{"formula": "V_O–2F complex near the a-Al2O3/bixbyite In2O3(001) interface", "case": "in the amorphous Al2O3, 1.2 Å away from interface 1", "xc": "HISS", "remark": "one site in one model; shallow levels aren't counted", "stable charge across the gap of bixbyite In2O3 [e]": 0.00}